{"formula": "zinc tin phosphide ZnSnP2", "sg": "P-4m2", "case": "+2% biaxial (001) strain at constant perpendicular cell length", "xc": "MACE-MPA-0 (machine-learned potential)", "strain-induced change in total energy [meV atom⁻¹]": 8.735, "mean in-plane stress σ_∥ (positive = tensile) [GPa]": 2.861}
{"formula": "rock-salt CdS", "sg": "Fm-3m", "case": "+2% biaxial strain in the (111) plane", "xc": "MACE-MPA-0 (machine-learned potential)", "strain-induced change in total energy [meV atom⁻¹]": 5.767, "mean in-plane stress σ_∥ (positive = tensile) [GPa]": 2.167}
{"formula": "Sr2AlO3H", "sg": "I4mm", "case": "+3% biaxial strain in the (110) plane, other dimensions held", "xc": "r2SCAN+rVV10", "strain-induced change in total energy [meV atom⁻¹]": 17.50, "mean in-plane stress σ_∥ (positive = tensile) [GPa]": 6.708}
{"formula": "GaAl3AsSb3", "sg": "R3m", "case": "uniaxial strain ε = -3% along [1-100]", "xc": "r2SCAN meta-GGA", "strain-induced change in total energy [meV atom⁻¹]": 7.282, "longitudinal stress in uniaxial tension (+) or compression (−) [GPa]": -2.790}
{"formula": "Cs3Ag2Cl2Br3", "sg": "I4/mmm", "case": "uniaxial strain ε = -1% along [110]", "xc": "r2SCAN meta-GGA", "strain-induced change in total energy [meV atom⁻¹]": 0.401, "longitudinal stress in uniaxial tension (+) or compression (−) [GPa]": -0.348}
{"formula": "InGa3P2As2", "sg": "R3m", "case": "[0001]–[1-100] shear strain: +1.12%", "xc": "WC", "strain-induced change in total energy [meV atom⁻¹]": 0.317, "shear stress σ_s [GPa]": 0.393}
{"formula": "bismuth tungsten oxide Bi2WO6", "sg": "Aea2", "case": "uniaxial strain ε = -0.75% along [010]", "xc": "r2SCAN+SOC", "strain-induced change in total energy [meV atom⁻¹]": 0.191, "longitudinal stress in uniaxial tension (+) or compression (−) [GPa]": -0.598}
{"formula": "chalcopyrite CuBS2", "case": "uniaxial strain ε = +1.5% along [001]", "xc": "GGA-PBEsol", "strain-induced change in total energy [meV atom⁻¹]": 1.094, "longitudinal stress in uniaxial tension (+) or compression (−) [GPa]": 1.764}